{"compound": "Pt2SnO6", "space_group": "P2/m", "method": "HSE06", "net magnetic moment μ [μB/atom]": 0.0}
{"compound": "Be2GeO4", "space_group": "Pnma, orthorhombic", "system": "temperature: 300", "method": "Boltzmann equation in PBEsol", "mean κL at room temperature (BTE, PBEsol) [W m-1 K-1]": 39.77, "lattice thermal conductivity along the least conductive direction at room temperature (BTE, PBEsol) [W m-1 K-1]": 32.01, "lattice thermal conductivity anisotropy κ_max/κ_min at room temperature (PBEsol, BTE)": 1.54, "mean relative phonon linewidth at room temperature (BTE, PBEsol) [%]": 0.45, "coherence fraction κC/κL at room temperature (PBEsol, BTE) [%]": 0.83}
{"compound": "Cd4ZnTe5", "space_group": "R3m, rhombohedral", "method": "strained cells' levels (r2SCAN, without spin-orbit coupling)", "electron DP constant [eV]": 5.2}
{"compound": "FeTiTaO6", "space_group": "P42nm, tetragonal", "method": "r2SCAN+U", "maximum magnetic moment on an individual atom [μ_B]": 4.02, "net magnetization [T]": 0.00, "energy gain of the FM state over the most stable alternative spin configuration [meV per magnetic atom]": -7}